Calculations on ZnSnAs$_2$P$_{12}$ in Pnma (anion: P) with DFT-r2SCAN yield a ΔE$_{rxn}$ for hydrolytic decomposition yielding PH$_3$ of -0.53 eV per H₂O.